copper germanate (P2₁/c, no. 14) by r²SCAN+U → ΔH_f -1.41 eV per atom
CaFe₆Ga₆ intermetallic (Immm, no. 71) by r2SCAN meta-GGA → ΔH_f -0.20 eV per atom
HfZrSb (hafnium zirconium antimonide) (Pnma, no. 62) by r2SCAN meta-GGA → ΔH_f -0.65 eV per atom
B11 TiAu (P4/nmm, no. 129) by r2SCAN meta-GGA → ΔH_f -0.47 eV per atom
CaAuBi intermetallic (P6₃mc, no. 186) by r2SCAN meta-GGA → ΔH_f -0.77 eV per atom
Sc5O6 (C2/m) by r2SCAN meta-GGA → ΔH_f -3.42 eV per atom
SrZnSn2 (P21/m) by r2SCAN meta-GGA → ΔH_f -0.46 eV per atom
Li₂Mn₃F₈ (lithium manganese fluoride) (R3̄m, no. 166) by r²SCAN+U → ΔH_f -2.96 eV per atom
Al2SbAs (I-42d) by r²SCAN+rVV10 → ΔH_f -0.40 eV per atom
Mn₃Ge₂ (manganese germanide) (R3̄m, no. 166) by r2SCAN meta-GGA → ΔH_f -0.12 eV per atom
NiMnSc₂O₆ (nickel manganese scandium oxide) (R3, no. 146) by r²SCAN+U → ΔH_f -2.73 eV per atom
Co3Ga2Sn2 (Immm) by r2SCAN meta-GGA → ΔH_f 0.01 eV per atom
Y₂CoAl₄Ge₂ (yttrium cobalt aluminum germanide) (I4/mmm, no. 139) by r2SCAN meta-GGA → ΔH_f -0.68 eV per atom
Fe4CoAl (P3m1) by r2SCAN meta-GGA → ΔH_f -0.18 eV per atom
YZrCo6B4 (P6/mmm) by r2SCAN meta-GGA → ΔH_f -0.43 eV per atom
beta-ZnP2 (P21/c) by r2SCAN meta-GGA → ΔH_f -0.33 eV per atom; vs experimental value: ZnP2 (tetragonal, P41212): formation enthalpy -101.7 kJ/mol, or -0.3513 eV/atom (298 K)
Fe₁₄AlGe (iron aluminum germanide) (Pm3̄m, no. 221) by r2SCAN meta-GGA → ΔH_f -0.08 eV per atom
CdNi2O4 (I41/amd) by r²SCAN+U → ΔH_f -1.06 eV per atom
Li₅Ni₃Mn₂O₁₀ (lithium nickel manganese oxide) (P1̄, no. 2) by r²SCAN+U → ΔH_f -1.85 eV per atom
V₁₀Ge₃Si₃ (Fmm2, no. 42) by r2SCAN meta-GGA → ΔH_f -0.50 eV per atom
Mo2TeS3 (P3m1) by r²SCAN+rVV10 → ΔH_f -0.77 eV per atom
AlTi2V2N3 (P63/mmc), no spin by r2SCAN meta-GGA → ΔH_f -1.41 eV per atom
NbRuSi (Ima2) by r2SCAN meta-GGA → ΔH_f -0.71 eV per atom
thortveitite-type calcium pyroarsenate (C2/m, no. 12) by r2SCAN meta-GGA → ΔH_f -2.27 eV per atom